As4Ba2Mn2Sn [No. 72]
functional: r²SCAN
computed smallest direct band-gap energy E_g,dir: 0.55 eV

BLi6N3 [No. 166]
functional: r²SCAN
computed smallest direct band-gap energy E_g,dir: 0.94 eV

F5Nb2O7V2 [No. 1]
functional: r2SCAN+rVV10
heat of formation: -2.92 eV per atom

BMoO3 [No. 167]
functional: r2SCAN+U
V/N: 10.2 Å³/atom

Ga5Pt13 [No. 12]
functional: GGA-PBE
heat of formation: -0.45 eV per atom

Al3Hf3IrNi2 [No. 189]
functional: r²SCAN
total magnetic moment per atom: 0.00 μ_B/atom

Nb3O6Sr [No. 189]
functional: r²SCAN
heat of formation: -2.87 eV per atom

Rb5Sc3Sb2Se10 [C2/m]
functional: r2SCAN+rVV10
heat of formation: -1.43 eV per atom